Co4N (Pm-3m) (+3% biaxial strain in the (111) plane) was studied in r2SCAN, where its lowest optical-branch frequency at the BZ center (negative for an imaginary mode) equals 102.2 1/cm. CuLaO$_{2}$ (P6$_{3}$/mmc) was studied in WC (remark: doubtful), where its hole effective mass (harmonic mean over directions) equals 2.485 m_0. Within LDA, AgNi4Sn (F-43m) is found to have a D(E) averaged from about 0.2 eV below to about 0.2 eV above E$_{F}$ of 1.083 states/eV per atom. Within optB88-vdW, In$_{2}$Tl$_{3}$Cl$_{2}$Br$_{3}$ (Cm) is found to have a cell volume per atom of 35.8 A^3/atom.